r²SCAN+rVV10//rev-vdW-DF2 predicts that cyclo[C(CH3)(O)CHCHCHCH]* → CH3C(O)CHCHCHCH* on Rh(111) (remark: not checked against measurements; the slab's lower magnetic state isn't used) has a reaction energy (each species adsorbed separately) of -0.55 eV. rev-vdW-DF2 predicts that CH3NH* dissociation to CH3* and NH* on the mixed Ni/Si termination of NiSi(010) (b < a < c setting) (remark: not checked against measurements) has a reaction energy (each species adsorbed separately) of -0.83 eV. rev-vdW-DF2 predicts that the elementary step Ta((CH3)3CN)_ad → Ta_ad + (CH3)3CN_ad on aluminum-terminated Al3Ta(110) (remark: this method puts whole depositions too far uphill) has a reaction energy (each species adsorbed separately) of 0.73 eV. r²SCAN+rVV10//rev-vdW-DF2 gives the reaction MoI* → Mo* + I* on Mo/N-terminated β-Mo2N(001) (remark: this method puts whole depositions too far uphill) a reaction energy (each species adsorbed separately) of 0.02 eV. RPBE//rev-vdW-DF2 predicts that SiHCl3(a) → SiHCl2(a) + Cl(a) on the Si-terminated (110) face of Mo3Si (remark: not checked against measurements) has a reaction energy (each species adsorbed separately) of -0.76 eV. r²SCAN+rVV10 gives the reaction Ru(chd)(CO)3 → Ru(chd)(CO)2* + CO (Ru(chd)(CO)3 = tricarbonyl(1,3-cyclohexadiene)ruthenium) on amorphous Si3N4, surface groups: 4.3 NH2/nm² + 4.3 NH/nm² (supercell area of 1.16 nm²) (remark: not checked against measurements; its edge-sharing tetrahedra may be unusually reactive; one patch of a glass that a learned potential made; the slab has a lower form) a reaction energy (from the separated reactants to the adsorbed products) of 0.25 eV, a reaction energy (from the separated reactants to the separated products) of 0.45 eV and a desorption energy of the gaseous product of 0.20 eV. HSE06-D3(BJ)//r²SCAN+rVV10 gives the reaction [C8H17S]* + Mo(CO)6 → [C8H17S]Mo(CO)5* + CO at a full inhibitor layer of 1-octanethiol (bound by OctSH + OH* → C8H17S* + H2O; 4.5 per nm²) on amorphous Al2O3 with 7.2 OH per nm² (1.11 nm² cell) (remark: not checked against measurements; one patch of a glass that a learned potential made; the separated products may be too high; the slab has a lower form) a reaction energy (from the separated reactants to the separated products) of 1.68 eV. optB88-vdW//rev-vdW-DF2 predicts that the reaction TaH3(Cp)* → TaH2(Cp)* + H* on Si-terminated TaSi2(10-12) (remark: this method puts whole depositions too far uphill; the surface itself rearranges) has a reaction energy (each species adsorbed separately) of -0.62 eV. RPBE//rev-vdW-DF2 gives the reaction NiO(dmap)* → NiO* + dmap* on Ni(111) (dmap: 1-dimethylamino-2-propoxide) (remark: this method puts whole depositions too far uphill) a reaction energy (each species adsorbed separately) of 1.03 eV. r²SCAN+rVV10 predicts that the reaction [C2H3O2]* + HfCp(OMe)3 → OMe* + [C2H3O2]Hf(C5H5)(OMe)2* (HfCp(OMe)3 = (cyclopentadienyl)trimethoxohafnium) at a full inhibitor layer of acetic acid (bound by AcOH → C2H3O2* + ½ H2; 7.6 per nm²), less one molecule per cell, on clean Ru(0001) (supercell area of 1.57 nm²) (remark: not checked against measurements) has a reaction energy (from the separated reactants to the adsorbed products) of -0.24 eV. RPBE//rev-vdW-DF2 gives CH3CCH(ads) → CH3CC(ads) + H(ads) on Si-terminated IrSi(011) (axes b < a < c) (remark: not checked against measurements) a reaction energy (each species adsorbed separately) of 0.52 eV. r²SCAN+rVV10//rev-vdW-DF2 predicts that CHCCHCCF2* → CCCHCCF2* + H* on the Al-terminated θ-CuAl2(001) surface (remark: not checked against measurements) has a reaction energy (each species adsorbed separately) of 0.47 eV. optB88-vdW//r²SCAN+rVV10 gives the reaction SiMe2(nOct)(NMe2) → SiMe2(nOct)* + NMe2* (SiMe2(nOct)(NMe2) = (dimethylamino)dimethyl(octyl)silane) on clean Mo(110) (supercell area of 1.54 nm²) (remark: not checked against measurements) a reaction energy (from the separated reactants to the adsorbed products, with the surface annealed) of -2.45 eV. r²SCAN on r²SCAN+rVV10 geometries predicts that the reaction Al-N + NH3 → Al-NH2 + H-N of one molecule with one Al-N bond in AlN in non-crystalline form (one site picked for a low TS, d(Al–N) = 2.06 Å, CN(attacked Al) = 5 N, CN(leaving N) = 4 Al, ∠Al–N–Al = 99°, 116°, 137° to the bond) (remark: the same calculation in r2SCAN+rVV10 missed its lab check on reaction energies; a learned potential made the glass; other bonds change too; the search is unsure in glasses with a metal) has a reaction energy (from the free gas and the empty glass, negative if favourable) of 0.57 eV. r²SCAN+rVV10//rev-vdW-DF2 gives Ti(CH3)Cl2(ads) + AlH3Cl(ads) → TiH(CH3)Cl2(ads) + AlH2Cl(ads) on Al-terminated γ-TiAl(110) (remark: this method puts whole depositions too far uphill; the energy of spin polarization is rev-vdW-DF2's; a bond is so stretched that an adsorbate may be little more than its pieces; the slab's lower magnetic state isn't used) a reaction energy (each species adsorbed separately) of -0.34 eV. optB88-vdW//r²SCAN+rVV10 predicts that the reaction CoCp2 → Co(C5H5)* + C5H5* (CoCp2 = bis(cyclopentadienyl)cobalt) at a full inhibitor layer of aniline (bound by aniline → C6H6N* + ½ H2; 2.0 per nm²), less one molecule per cell, on clean Co(0001) (supercell area of 1.47 nm²) (remark: not checked against measurements) has a reaction energy (from the separated reactants to the adsorbed products) of -2.05 eV. rev-vdW-DF2 predicts that the reaction SiFI* → SiF* + I* on Si-terminated C49-TiSi2(021) (axes a < c < b) (remark: not checked against measurements) has a reaction energy (each species adsorbed separately) of -0.76 eV. HSE06-D3(BJ)//r²SCAN+rVV10 gives the reaction O-H* + HfCp(NMe2)3 → O-Hf(C5H5)(NMe2)2* + HNMe2 (HfCp(NMe2)3 = (cyclopentadienyl)tris(dimethylamido)hafnium) at a full inhibitor layer of methanesulfonic acid (bound by MeSO3H + OH* → CH3SO3* + H2O; 3.4 per nm²), less one molecule per cell, on a-SiO2 with a surface OH coverage of 4.1 per nm² (supercell area of 1.45 nm²) (remark: not checked against measurements; one patch of a glass that a learned potential made; the slab has a lower form) a reaction energy (from the separated reactants to the separated products) of -0.63 eV. rev-vdW-DF2 predicts that the formation of Cl* and H* from HCl* on the Si-terminated PtSi(011) slab (bulk lattice parameters b < a < c) (remark: not checked against measurements) has a reaction energy (each species adsorbed separately) of -1.94 eV. RPBE//rev-vdW-DF2 predicts that the elementary step Ti(NH2)F* → Ti(NH)F* + H* at the N/Ti-terminated (100) surface of TiN (remark: this method puts whole depositions too far uphill) has a reaction energy (each species adsorbed separately) of 0.67 eV. rev-vdW-DF2 gives cleavage of a bond to Cl in SiCl3N(C(CH3)(NCH3))(CH3)* forming SiCl2N(C(CH3)(NCH3))(CH3)* and Cl* on CoSi(100) terminated by a mixed Co/Si layer (remark: not checked against measurements; a lower, chelated state may have been missed) a reaction energy (each species adsorbed separately) of -1.75 eV. RPBE//rev-vdW-DF2 gives the surface reaction Al(CH3CH(CH2)CH3)(Me-amd)(ads) → Al(Me-amd)(ads) + CH3CH(CH2)CH3(ads) on NiAl(110) (Al/Ni termination) (Me-amd: N,N'-dimethylacetamidinate) (remark: this method puts whole depositions too far uphill) a reaction energy (each species adsorbed separately) of 0.38 eV. RPBE//r²SCAN+rVV10 predicts that the etch step *ReBr + *Br → ReBr2(g) (the Re is an adatom, and takes Br from the terrace) on (0001) surface of rhenium carrying 3.8 Br per nm² on the terrace (cell area 1.05 nm²) (remark: not checked against measurements) has a reaction energy (to the adsorbed products, before desorption) of 0.30 eV and a reaction energy (to the adsorbed product in its lowest form found) of 0.07 eV. rev-vdW-DF2 on r²SCAN+rVV10 geometries predicts that the reaction Si-C + HCl → Si-Cl + H-C of one molecule with one Si-C bond in carbon-bridged OSG (SiCOH) with bridging CH2:O = 1:3 (model Si32C16O48H32) (1.87 Å bond selected for a low-energy activated complex, first shell of 2 O and 2 C for the attacked Si, 2 H and 2 Si for the leaving C, Si–C–neighbor angles 108°, 108°, 120°) (remark: the same calculation in r2SCAN+rVV10 missed its lab check on reaction energies; the glass is a bond-switching model) has a reaction energy (from the free gas and the empty glass, negative if favourable) of -0.07 eV. r²SCAN+rVV10 predicts that the reaction O-H* + Hf(NEtMe)4 → O-Hf(NEtMe)3* + HNEtMe (Hf(NEtMe)4 = tetrakis(ethylmethylamido)hafnium) at a full inhibitor layer of acetylacetone (enol) (bound by Hacac + OH* → C5H7O2* + H2O; 3.3 per nm²) on a-HfO2 with a surface OH coverage of 6.7 per nm² (supercell area of 1.19 nm²) (remark: not checked against measurements; a surface atom is drawn up, over an unknown barrier; one patch of a glass that a learned potential made) has a reaction energy (from the separated reactants to the adsorbed products) of 0.43 eV and a reaction energy (from the separated reactants to the separated products) of 0.71 eV. r²SCAN+rVV10//rev-vdW-DF2 predicts that the elementary step AlHF* → AlH* + F* at the Al/Rh-terminated (110) surface of RhAl (remark: this method puts whole depositions too far uphill; a bond is so stretched that an adsorbate may be little more than its pieces) has a reaction energy (each species adsorbed separately) of 1.45 eV. optB88-vdW//rev-vdW-DF2 predicts that the dissociation of CH3NH2* into CH2NH2* and H* on the Si-terminated TiSi(210) surface (lattice parameters b < c < a) (remark: not checked against measurements) has a reaction energy (each species adsorbed separately) of 0.68 eV. r²SCAN+rVV10//rev-vdW-DF2 predicts that splitting of chemisorbed C2H5 into adsorbed CH3CH and a hydrogen adatom on Si-terminated WSi2(112) with the tetragonal structure (remark: not checked against measurements; the surface itself rearranges) has a reaction energy (each species adsorbed separately) of 0.33 eV. rev-vdW-DF2//r²SCAN+rVV10 predicts that the etch step *WCl4 + *Cl → WCl5(g) (the W is an adatom, and takes Cl from the terrace) on (110) surface of tungsten carrying 5.3 Cl per nm² on the terrace (cell area 1.13 nm²) (remark: not checked against measurements; the open-shell product is less sure) has a reaction energy (to the separated products) of 5.49 eV and a desorption energy of the gaseous product of 5.10 eV. r²SCAN+rVV10 predicts that the reaction O-[C3H9Si]* + Hf(NMe2)4 → O-Hf(NMe2)3* + [C3H9Si]NMe2 (Hf(NMe2)4 = tetrakis(dimethylamido)hafnium) at a full inhibitor layer of (dimethylamino)trimethylsilane (bound by SiMe3(NMe2) + H* → SiC3H9* + C2H7N; 2.7 per nm²), less one molecule per cell, on amorphous MoO3 with 4.1 OH per nm² (a model of molybdenum's native oxide) (1.46 nm² cell) (remark: not checked against measurements; may be too low, as electrons probably enter the slab's coarsely sampled conduction band; one patch of a glass that a learned potential made) has a reaction energy (from the separated reactants to the adsorbed products) of -0.42 eV. RPBE//rev-vdW-DF2 gives the reaction Si2H6* → 2 SiH3* on Sc/Si-terminated ScSi(010) (axes c < a < b) (remark: not checked against measurements) a reaction energy (each species adsorbed separately) of -0.43 eV. optB88-vdW//r²SCAN+rVV10 gives the reaction O-H* + hexyne → O-(hexyne·H)* (hexyne = 3-hexyne) on amorphous WO3 with 4.1 OH per nm² (a model of tungsten's native oxide) (1.46 nm² cell) (remark: not checked against measurements; one patch of a glass that a learned potential made) a reaction energy (from the separated reactants to the adsorbed products, with the surface annealed) of -1.86 eV.